TiN(111), with a full layer of O in the places of the next N, and H on one O in three, carrying the product of O-H* + MoCl5 → O-MoCl4* + HCl, reaction MoCl4* + H2 → MoHCl3* + HCl, 0.93 nm² cell by RPBE//r²SCAN+rVV10 (remark: not checked against measurements; the precursor's own reaction is doubtful) → reaction energy (from the separated reactants to the separated products) 0.80 eV
monoclinic ZrO2, substitutional sulfur impurity at the oxygen site, on the O site with 3 Zr neighbours at a mean 2.09 Å, net spin 1 μB at charge +3 and 0 μB at charge +2, in a metastable form at charge +2 by HISS (remark: it has rearranged away from the named sites; one charge is never the lowest (negative U); such values missed their lab check) → emission width at 0 K (electron capture at charge +3) 0.57 eV
Ga1 N1, gallium self-interstitial, net spin 0 μB at charge +3 and 1 μB at charge +2 by r²SCAN (remark: this method missed its lab check) → transition level above valence band (+3/+2) 1.35 eV, transition level below conduction band (+3/+2) 1.01 eV
an adlayer of TiCp on Al-terminated γ-TiAl(110), 1.37 nm² cell by optB88-vdW//rev-vdW-DF2 (remark: not checked against measurements; at best metastable in rev-vdW-DF2; a forced packing, past saturation) → mean formation energy per adsorbate (5.8 per nm², against Ti(s), CH4(g) and H2(g)) 5.22 eV
electron-attachment-induced cleavage of vapor-phase MoF3Cl into neutral MoF2Cl and the atomic fluorine anion by PBE0-D3(BJ)//ωB97X-D3(BJ) (remark: not checked against measurements) → thermochemical threshold energy at 0 K 1.28 eV
AlMe3 adsorbed on bare β-Mo2N(001), coverage 0.69 per nm², intact by rev-vdW-DF2 (remark: the same calculation in r2SCAN+rVV10 missed its lab check; the surface is metastable, as it has a lower form) → adsorption energy (against half a free Al2Me6 molecule) -1.85 eV
N-doped amorphous In-Ga-O (one N_O, In:Ga = 1:2), at an O site originally bonded to Ga at 1.87 Å, Ga at 1.88 Å, Ga at 2.04 Å by DD-PBE0 (remark: a learned potential made the glass; not checked against measurements, and a related check on crystals missed; one site in one model) → reaction energy of filling the O vacancy (negative if favourable) (from ½N2, charge 0 when empty and -1 when filled, Fermi level at the conduction band minimum) -1.27 eV, reaction energy of filling the O vacancy (negative if favourable) (from ½N2, charge +2 when empty and -1 when filled, Fermi level at the conduction band minimum) -1.83 eV
Si₂Ge-back-bonded Ge dangling bond near the interface of SiO2 with strain-free Si0.25Ge0.75(001), 1.4 Å into the Si0.25Ge0.75 from interface 1, total charge +1, reaction: Ge-H + H in a bond of the channel → bare Ge + H2 by HSE06 (remark: one path at one site in one model; the reactants have a lower arrangement; this method missed its lab check) → forward barrier 0.80 eV, reaction energy (final less initial state) -0.09 eV